First-principles data

At the HSE06 level, N_O with added H near the a-SiO₂/a-InGaZnO₄ interface (z = 1.1 Å into amorphous InGaZnO₄, with z = 0 at interface 2) (remark: one site in one model; a metastable level; the passivant doesn't stay bonded at the defect; includes a wider rearrangement of the stack; an unsure charge correction; its depth differs with its charge; this method missed its lab check) shows a transition level above valence band of amorphous InGaZnO4 (+6/+5) of 1.46 eV.